Simulation summary

When Rb2NbBr6 [#225] is calculated with rSCAN, the formation energy is -1.6 eV per atom.
When CdSn2O2Br2 [C2/m] is calculated with rev-vdW-DF2, the volume is 23 Å³ per atom.
We ran DFT-r2SCAN on RuNi3Cu4 [#115] (remark: doubtful) and found that its volume is 12 Å³ per atom.
When Ag2MgGeS2Se2 [#42] is calculated with DFT-PBEsol, the formation energy is -0.5 eV per atom.
We ran PET-OMat-S (machine-learned potential) on Ba4Pd4Li3CdZn4 [#160] and found that its bulk modulus is 35 GPa.
When Cd2Pb8Se3STe6 [#6] is calculated with DFT-PBEsol (remark: doubtful: the cells may differ in a second way, such as a distortion that only some of them made, so their differences needn't come from the stated change), the formation energy is -0.3 eV per atom.
We ran DFT-r2SCAN on Ni2Cu3 [Immm] (+2% biaxial strain in the (100) plane) (remark: doubtful) and found that its volume is 11 Å³ per atom.
We ran HISS on C6H7NO3 [#11] and found that its calculated band gap is 5.0 eV.
When Br [#64] (at 2 GPa) is calculated with HSE06+D3 (remark: doubtful), the mean electron effective mass is 1.21 electron masses.
When LaFeCN [P4/nmm] is calculated with PET-OMat-S (machine-learned potential), the elastic constant C44 is 57.80 GPa, the Poisson's ratio (Hill average) is 0.323, the longitudinal speed of sound in a polycrystal is 5.875 km/s, the transverse speed of sound in a polycrystal is 3.004 km/s and the elastic Debye temperature is 434.8 K.
We ran LAK on Ba2TaPbO6 [#123] and found that its density of states within about 0.2 eV of the Fermi level is 0.077 states/eV per atom.
When CCl3F3Ge [#12] ([100] axis strained uniaxially by +1%) is calculated with GW (G0W0 from r2SCAN), the calculated band gap is 8.8 eV.
When CaLu2O4 [#227] is calculated with DFT (LDA), the calculated band gap is 3.7 eV.
We ran GAM on Sr3Sb2P [P-62m] and found that its formation energy is -0.6 eV per atom.
We ran r2SCAN+D3(BJ) on Bi4As4Se8TeS3 [Pm] and found that its mean electron effective mass is 0.17 electron masses.
When Ta3W2Mo3 [#47] is calculated with DFT-r2SCAN, the lattice constant a is 4.526 Å, the lattice constant b is 4.545 Å, the lattice constant c is 6.422 Å, the density is 15.06 g/cm³, the mean distance to the nearest neighbour is 2.769 Å and the shortest distance from Mo to its first shell of neighbours is 2.762 Å.